First-principles data

| crystal | space group | system | functional | remark | result |
|---|---|---|---|---|---|
| ferroelectric orthorhombic HfO<sub>2</sub> | - | nitrogen–scandium defect pair (N<sub>O</sub>–Sc<sub>Hf</sub>), charge +3, at a 3-fold site of O, C1 symmetry, local vibrational mode: the 2nd highest of 2, an asymmetric O-N-O stretch | HSE06 at r2SCAN's lattice | its lab check passed, but had no case like this | harmonic wavenumber 1023 cm-1 |
| ZnSe | - | aluminum–nitrogen defect pair (Al<sub>Zn</sub>–N<sub>Se</sub>), charge 0, C3v symmetry, local vibrational mode: the highest of 4, shared by the defect's Al and N | DFT-r2SCAN | - | harmonic wavenumber 683 cm-1; harmonic wavenumber (64-site cell, one k-point) 685 cm-1; harmonic wavenumber (¹⁵N in place of ¹⁴N at the defect's N) 666 cm-1 |
| 2H-WSe2 (P63/mmc) with Zr on 4.17% of the W sites (6.7×10²⁰ cm⁻³) | - | bulk layered crystal, periodic array of neutral dopants, at the undoped r2SCAN+rVV10 lattice, no spin-orbit coupling | TASK on r2SCAN+rVV10 geometries | not checked against measurements; its carriers are neither clearly free nor bound | shift of the conduction band edge on doping (aligned at the host's cores) 0.041 eV; spectral weight kept by the conduction band edge 95 %; share of the conduction band edge on Zr 0.4 % |
| reaction SiH4* + F* → SiH3* + HF* on Si-terminated PtSi(011) (axes b < a < c) precovered with 5.1 F per nm² | - | surface cell area 1.58 nm² | RPBE//rev-vdW-DF2 | it may split as it lands; the surface itself rearranges; the barrier may be too high, as the path starts above the reactants' lowest state | activation barrier from the separately adsorbed reactants 2.15 eV |
| gas-phase dissociation In(OH)(Me-amd)2 → In(Me-amd)2 + OH | - | Me-amd: N,N'-dimethylacetamidinato | PBE0-D3(BJ)//ωB97X-D3(BJ) | not checked against measurements | bond dissociation energy at 0 K 3.78 eV |
| AlAs | F-43m, cubic | interstitial Cu at the Al core of the 90° Shockley partial, Burgers vector 1/6⟨112⟩, line along ⟨110⟩, glide plane (111), core structure: glide set, with the double-period reconstruction, one defect per 16.1 Å of line | HSE06 on r2SCAN geometries | the same calculation in r2SCAN missed its lab check in Si; includes the potential of a charged line, which depends on the cell | binding energy to the dislocation (positive if they attract, charge +1) 0.92 eV |
| (111)-oriented CaF<sub>2</sub> surface | - | reaction Ca(PMe3)* + 2 F* → Ca vacancy + CaF2(PMe3)(g) at a top Ca atom (originally bonded to 7 F), 1.52 nm² surface cell | r2SCAN+rVV10 | not checked against measurements | desorption energy of the etch product 6.27 eV |
| amorphous In-Ga-Zn oxide (In:Ga:Zn = 2:1:1) | - | Ga atom (bonded to 4 O at 1.81 to 1.95 Å) (the lower in coupling of 2 such), defect-free, quenched sample 8 | LAK on r2SCAN geometries | such values missed their lab check; a learned potential made the glass | quadrupole coupling C_Q of ⁷¹Ga 15.4 MHz |